Computed values

Nb<sub>2</sub>AsPO<sub>10</sub> (space group No. 115) was studied in DFT (PBE), where its low-frequency dielectric constant equals 13.3. the CoNiB(010) surface (space group No. 46) (7.4 Å thin film) was studied in r2SCAN meta-GGA (remark: doubtful), where its WF equals 3.98 eV.